First-principles data

| Formula | Symmetry | Theory | Incompressibility [GPa] |
|---|---|---|---|
| RhCu3Y2B4C2 | C222 | MACE-MPA-0 (machine-learned potential) | 158 |